We ran HSE06 hybrid DFT on Ba₂ScZrO₅F (P4mm) and found that its computed band gap is 4.44 eV.

When CsK4NaIn2NHS5 (P1) is calculated with HSE06 hybrid DFT, the computed band gap is 3.11 eV.

We ran r2SCAN+U on GaRhV₂O₈ (C2/m) and found that its computed band gap is 1.80 eV.

When RuOF₂ (Cc) is calculated with HSE06 hybrid DFT, the computed band gap is 1.73 eV.

When ThZr₂N₄ (Cmcm) is calculated with HSE06 hybrid DFT, the computed band gap is 0.44 eV.

We ran r2SCAN meta-GGA on ZrTaO₄ (P2₁/c) and found that its computed band gap is 0.00 eV.

When LiYH4 (Pban) is calculated with HSEsol, the computed band gap is 3.07 eV.

We ran HSE06 hybrid DFT on Ca3MgO4 (Pm-3m) and found that its computed band gap is 5.02 eV.